First-principles data

LiPdAl<sub>2</sub> (Fm-3m, No. 225) by r²SCAN → permittivity at 633 nm (ε1) -0.86, permittivity at 633 nm (ε2) 2.5
V<sub>4</sub>Rh<sub>5</sub>As<sub>5</sub> (I-4, No. 82) by r²SCAN → energy of formation -0.53 eV/atom
BaBi2Mo4O16 (C2/c) by r²SCAN → nearest neighbours (Mo–O) 1.71 Å, nearest neighbours (Bi–O) 2.27 Å, nearest neighbours (Ba–O) 2.69 Å
Mg<sub>2</sub>CuAu<sub>3</sub> (Cmmm, No. 65) by r²SCAN → states at the Fermi level per eV per atom of its element (Cu 3d) 0.091, states at the Fermi level per eV per atom of its element (Au 5d) 0.054